{"compound": "V_O+H complex in a-InLaO with In:La = 5:1", "system": "EF = EC, with ½O2 and ½H2 as reference states", "method": "DFT (r2SCAN)", "remark": "a learned potential made the glass; not checked against measurements", "standard deviation over sites of the formation energy (charge +1) [eV]": 0.27}